ReAlSi in P4/nmm, temperature: 300, grain: 20 by Boltzmann equation in PET-MAD, on a structure that the potential relaxed and DFT didn't → orientationally averaged lattice thermal conductivity κ$_{lat}$ with grain-boundary scattering (d = 20 nm, T = 300 K, ML potential, BTE) 6.61 W/m-K
HfO2 in P21/c, temperature: 300, grain: 20 by Boltzmann equation in PET-MAD, on a structure that the potential relaxed and DFT didn't → orientationally averaged lattice thermal conductivity κ$_{lat}$ with grain-boundary scattering (d = 20 nm, T = 300 K, ML potential, BTE) 5.41 W/m-K
rhombohedral AuScS$_{2}$ in R$\bar{3}$m, temperature: 300, grain: 20 by Boltzmann equation in PET-MAD, on a structure that the potential relaxed and DFT didn't → orientationally averaged lattice thermal conductivity κ$_{lat}$ with grain-boundary scattering (d = 20 nm, T = 300 K, ML potential, BTE) 3.35 W/m-K
orthorhombic FeGeO$_{3}$F in Amm2, temperature: 300, grain: 20 by Boltzmann equation in PET-OMat, on a structure that the potential relaxed and DFT didn't → orientationally averaged lattice thermal conductivity κ$_{lat}$ with grain-boundary scattering (d = 20 nm, T = 300 K, ML potential, BTE) 7.36 W/m-K
rhombohedral ZnAlAsSe in R3m, temperature: 300, grain: 20 by Boltzmann equation in PET-MAD, on a structure that the potential relaxed and DFT didn't → orientationally averaged lattice thermal conductivity κ$_{lat}$ with grain-boundary scattering (d = 20 nm, T = 300 K, ML potential, BTE) 4.37 W/m-K
cubic strontium germanate (SrGeO$_{3}$) in Pm$\bar{3}$m, temperature: 300, grain: 20 by Boltzmann equation in PET-MAD, on a structure that the potential relaxed and DFT didn't → orientationally averaged lattice thermal conductivity κ$_{lat}$ with grain-boundary scattering (d = 20 nm, T = 300 K, ML potential, BTE) 6.30 W/m-K
CaO in Fm-3m, temperature: 300, grain: 20 by Boltzmann equation in PET-MAD, on a structure that the potential relaxed and DFT didn't → orientationally averaged lattice thermal conductivity κ$_{lat}$ with grain-boundary scattering (d = 20 nm, T = 300 K, ML potential, BTE) 10.10 W/m-K
rhombohedral ZnGa$_{4}$ON$_{4}$ in R3m, temperature: 300, grain: 20 by Boltzmann equation in PET-MAD, on a structure that the potential relaxed and DFT didn't → orientationally averaged lattice thermal conductivity κ$_{lat}$ with grain-boundary scattering (d = 20 nm, T = 300 K, ML potential, BTE) 12.35 W/m-K
rhombohedral Mg$_{2}$BeN$_{2}$ in R$\bar{3}$m, temperature: 300, grain: 20 by Boltzmann equation in PET-MAD, on a structure that the potential relaxed and DFT didn't → orientationally averaged lattice thermal conductivity κ$_{lat}$ with grain-boundary scattering (d = 20 nm, T = 300 K, ML potential, BTE) 11.74 W/m-K
chalcopyrite BeSnP$_{2}$, temperature: 300, grain: 20 by Boltzmann equation in PET-MAD, on a structure that the potential relaxed and DFT didn't → orientationally averaged lattice thermal conductivity κ$_{lat}$ with grain-boundary scattering (d = 20 nm, T = 300 K, ML potential, BTE) 3.55 W/m-K
rhombohedral ZnAl$_{4}$ON$_{4}$ in R3m, temperature: 300, grain: 20 by Boltzmann equation in PET-MAD, on a structure that the potential relaxed and DFT didn't → orientationally averaged lattice thermal conductivity κ$_{lat}$ with grain-boundary scattering (d = 20 nm, T = 300 K, ML potential, BTE) 17.54 W/m-K
rhombohedral Mg$_{2}$SeS in R3m, temperature: 300, grain: 20 by Boltzmann equation in PET-MAD, on a structure that the potential relaxed and DFT didn't → orientationally averaged lattice thermal conductivity κ$_{lat}$ with grain-boundary scattering (d = 20 nm, T = 300 K, ML potential, BTE) 5.39 W/m-K